Calculated properties

Compound & Space group & Functional & Remark & Energy relative to the composition-weighted average of Sr2Ga3 and Sr2Al3 in their Cmcm forms [meV per atom] \\
\hline
orthorhombic Sr4AlGa5 intermetallic & No. 38 & SG4 & doubtful: the cell and its end members may not have kept one structure & -3.906 \\